Calculated properties

OH-terminated α-cristobalite SiO₂(101), 4.9 single SiOH/nm², reaction O-SbCl2* + Te(SiMe3)2 → O-SbCl(Te(SiMe3))* + SiMe3Cl (ligand swap with a co-reactant; following O-H* + SbCl3 → O-SbCl2* + HCl; the grafted Sb is bonded to one O of the surface), 1.63 nm² supercell by ωB97M-V//r²SCAN+rVV10 (remark: not checked against measurements) => activation energy from the adsorbed state 1.01 eV, relative energy of the transition state (zero = separated reactants) -0.05 eV, Ea,rev (from adsorbed products) 1.16 eV, maximum uphill energy along the full pathway through desorption, from any state to any later one 1.01 eV
pristine β-Si₃N₄(101̄0), etch step HF(g) → F (on 1 Si) + H (on 1 N), with the surface's N-Si parted (HF splitting its H-F bond, starting over Si and N), cell area 1.32 nm² by RPBE//r²SCAN+rVV10 (remark: not checked against measurements) => activation energy from the adsorbed state 0.10 eV, transition state energy ETS referenced to the free reactants -0.21 eV, Ea (reverse) 2.05 eV
H-terminated Si(100)-(2×1) (one H per dimer atom), etch step (*O)(*Si)(*SiH)SiH + HCl(g) → (*O)(*SiH)SiHCl + *SiH (HCl breaking the Si-Si back bond; O inserted in one of its back bonds), cell area 1.18 nm² by rev-vdW-DF2//r²SCAN+rVV10 (remark: r2SCAN+rVV10 missed its lab check on barriers) => activation energy from the adsorbed state 1.49 eV
Ge(111), with one H on each top Ge atom, etch step (*Ge)GeCl3 + HF(g) + H2O(g) → *GeH + GeCl3F(g) + H2O(g) (HF breaking the last Ge-Ge back bond, with H2O as the proton's relay), 1.25 nm² cell by HSE06-D3(BJ)//r²SCAN+rVV10 (remark: r2SCAN+rVV10 missed its lab check on barriers) => activation energy from the adsorbed state 2.71 eV, transition state energy ETS referenced to the free reactants 1.93 eV, Ea,rev (from adsorbed products) 1.69 eV